Simulation summary

Crystal; Space group; Functional; Refractive index at 589 nm (across c); Refractive index at 589 nm (along c)
TaTi2K3O8; P-3m1; r2SCAN shifted to the HSE06 gap; 1.87; 1.99